DFT results

Q: What does r²SCAN give for SrCuTeF in P4/nmm (-2.4% uniaxial deformation along [100])?
A: The strain energy E_s is 3.397 meV per atom and the tension-positive uniaxial stress is -2.200 GPa.